First-principles data

| crystal | system | method | remark | conduction band minimum relative to the vacuum above (at 0.53 of the way from Γ to K) [eV] | share of the conduction band minimum on layer 1 from the bottom [%] | share of the conduction band minimum on layer 2 from the bottom [%] | share of the conduction band minimum on layer 3 from the bottom [%] | share of the conduction band minimum on layer 4 from the bottom [%] | share of the conduction band minimum on layer 5 from the bottom [%] |
|---|---|---|---|---|---|---|---|---|---|
| a 5-layer stack of MoS2 in AbA BcB CbC AcA CaC stacking | sites lettered from the bottom, anions in capitals | rev-vdW-DF2 with spin-orbit coupling | not checked against measurements | -4.570 | 4 | 12 | 27 | 41 | 16 |